Formula  Space group  Case  Theory  Remark  ¹⁷⁷Hf A-tensor eigenvalue of smallest magnitude [MHz]  ¹⁷⁷Hf HFC principal value Aii (second largest in magnitude) [MHz]  ¹⁷⁷Hf HFC principal value Aii (greatest in magnitude) [MHz]
HfO2  Pca21  N on O's site next to Ti on Hf's site, charge 0, spin 1/2, on the O site with 3 Hf at a mean 2.10 Å, about C1 symmetry, nucleus: Hf with 6 O at 2.02 to 2.26 Å and 1 N at 2.26 Å, 2.26 Å from the atom with the most spin  HSE06  hardly checked against measurements for such a metal; this charge is never the stable one; the electron may be partly the host's own; the isotropic part lacks core polarization  -14.0  -14.7  -15.8